Computed values

Formula  Space group  Theory  Remark  ΔHf [eV per atom]  experiment
hexagonal CdScAu  P-62m, no. 189  LDA  doubtful: it includes the strain energy of another functional's geometry  -0.62  -
tetragonal Cs2Eu2PAs  P4mm, no. 99  MACE-MPA-0 (machine-learned potential)  -  -0.74  -
Ti2V3Mo  R-3m  SevenNet-0 (machine-learned potential)  doubtful: it relaxed to a cell whose proportions differ from the given one's by over 8%  -0.07  -
Ir3Co4Pt  P4mm  optPBE-vdW  -  0.07  -
Mn2AlGaN  P4/mmm  LDA  doubtful: it includes the strain energy of another functional's geometry  -0.21  -
La2PdCuO6  R-3  PBEsol  -  -2.11  -
La3Al15Ti5O37  Cc  PBEsol  -  -3.06  -
trigonal Ga5InP4Sb2  P3m1, no. 156  MS1  -  -0.22  -
rhombohedral La4CuAg2Ga  R-3m, no. 166  SevenNet-l3i5 (machine-learned potential)  -  -0.31  -
rhombohedral KAgC2N2  R-3m, no. 166  PBEsol  -  0.07  KAgC2N2 (P-31c): formation enthalpy -16.3 kJ/mol (298.15 K)
trigonal Nb6PdGa  P-3, no. 147  r²SCAN  -  -0.23  -
tetragonal Pt8Ag  I4/mmm, no. 139  HSE06  doubtful: it includes the strain energy of another functional's geometry  0.04  -
HfW2CrN2  P4mm  MACE-MPA-0 (machine-learned potential)  -  -0.66  -
tetragonal Cu6AlGe  P4/mmm, no. 123  HSE06  -  -0.10  -
tetragonal ordered HgSe0.2Te0.8  I-4m2, no. 119  SevenNet-l3i5 (machine-learned potential)  -  -0.18  -
monoclinic C6H6N2OSe2  P2_1, no. 4  revTPSS  doubtful: it includes the strain energy of another functional's geometry  0.06  -
rhombohedral Cd7S2Se2Te3  R-3m, no. 166  r²SCAN  -  -0.52  -
tetragonal BaCdBiCl  P4/nmm, no. 129  HSE06  doubtful: it includes the strain energy of another functional's geometry  -1.35  -
trigonal PbMnZnF6  P312, no. 149  mBEEF  doubtful: it includes the strain energy of another functional's geometry  -2.63  -
orthorhombic KO2Cl  Cmcm, no. 63  PBEsol  -  -0.79  -
tetragonal PbLa2Nb2O9  I4/mmm, no. 139  HSE06  -  -2.91  -
AgNi8CuSn2  P3m1  AM05  doubtful: it includes the strain energy of another functional's geometry  -0.01  -
Ta2Sn3Te10  P-3m1  HSE06+D3(BJ)  doubtful: it includes the strain energy of another functional's geometry  -0.16  -
cubic Co7Ni  Fm-3m, no. 225  BEEF-vdW  -  0.01  -
Cr2InC  P63/mmc  PBEsol  -  -0.02  -
Sr2Zn2As3  C2/m  r²SCAN  -  -0.96  -
orthorhombic SnMoS4  Pmma, no. 51  rev-vdW-DF2  -  -0.47  -
orthorhombic Cs2RbTaS2Se2  Cmm2, no. 35  HSE06  -  -1.33  -
trigonal Ni3CuAl6  P3m1, no. 156  SOGGA  -  -0.51  -
monoclinic La3AgO6  P2/m, no. 10  vdW-DF2  -  -3.08  -
monoclinic ordered MgTe0.5S2.5  C2/c, no. 15  PBEsol  -  -0.60  -
rhombohedral TiAlBr6  R-3, no. 148  GAM  -  -0.84  -